DFT results

trigonal Al₃B₃P₄As₂ (#156), neutral As on the B site (AsB) (next to 3 As and 1 P), 48-atom supercell, elemental reference states; PBEsol (remark: doubtful); formation enthalpy: 1.70 eV
orthorhombic PBr₅ (#57), neutral O interstitial (Oᵢ), Br-rich environment, 48 atoms per supercell; LDA (remark: doubtful: it includes the strain energy of another functional's geometry); formation enthalpy: 0.75 eV